Simulation summary

| crystal | space group | system | theory | remark | d_NN(Ca–S) at q = -4 [Å] | magnitude of the Ca displacement from its lattice site for defect charge -4 [Å] |
|---|---|---|---|---|---|---|
| 2H-molybdenum(IV) sulfide | P6₃/mmc, hexagonal | substitutional Ca impurity at the Mo site (Ca_Mo) | HSE06 | this charge state isn't settled | 2.57 | 0.02 |